Simulation summary

CaMgAsCl in R-3m, at 1.5 GPa / HSE06+D3 / mean atomic volume 23 A^3/atom